Calculated properties

| formula | symmetry | method | Sr-4d N(EF) per eV per Sr atom | Ca-3d N(EF) per eV per Ca atom | Ni-3d N(EF) per eV per Ni atom | Si-3p N(EF) per eV per Si atom |
|---|---|---|---|---|---|---|
| SrCaNi4Si2 | P-6m2 | r²SCAN | 0.36 | 0.26 | 0.54 | 0.43 |